DFT results

With DFT-r2SCAN, we obtain for tetragonal BaRuO4 (I4_1/a) (remark: without scattering by spins) a r2SCAN-BTE κ_l ∥ a at room temperature of 1.54 W/(m K), a κ_L along b at room temperature (r2SCAN, phonon BTE) of 1.54 W/(m K), a r2SCAN BTE lattice thermal conductivity along c at room temperature of 1.29 W/(m K), a mean κ_lat at room temperature with no phonon–isotope scattering (r2SCAN phonon BTE) of 1.46 W/(m K) and a LTC in the direction of easiest heat flow at room temperature from the phonon Boltzmann equation at the r2SCAN level of 1.54 W/(m K).
With r2SCAN+rVV10, we obtain for orthorhombic Cs2AgNbTe4 (Fddd) a modulus of rigidity of 5 GPa and an E-modulus of 14 GPa.
With r2SCAN, with independent particles, we obtain for tetragonal Tm4ZrN5 (I4/m) a thin-film extinction coefficient (k) at λ = 193 nm of 1.21, a film n at 193 nm of 2.33 and a thickness for OD 3 at 193 nm of 86 nm.
With isotropic Eliashberg theory in r2SCAN, we obtain for hexagonal AcSi3 (P6_3/mmc) a T_c (isotropic Migdal–Eliashberg) of 3.4 K.
Calculations on hexagonal CdS (cadmium(II) sulfide) (P6_3mc) with an optimally tuned hybrid with spin-orbit coupling yield a theoretical VBM–CBM gap of 2.70 eV. Measurements on CdS (sphalerite, F-43m) find a band gap of 2.4 eV.
Calculations on tetragonal CdZn4O5 (I-4m2) with ensemble Monte Carlo (on r2SCAN's valleys corrected by HSE06) yield an electron mobility parallel to the electric field (Monte Carlo) of 630 cm² V⁻¹ s⁻¹ and an average electron velocity over the first 50 nm at 300 kV/cm of 2.99 10⁷ cm/s.
Calculations on orthorhombic MoO2 (molybdenum(IV) oxide) (Pnma) with r2SCAN+U yield a theoretical VBM–CBM gap of 0.00 eV.
With r2SCAN+rVV10, we obtain for orthorhombic BaBiO(BO3) (Pnma) a modulus of rigidity of 33 GPa and an E-modulus of 84 GPa.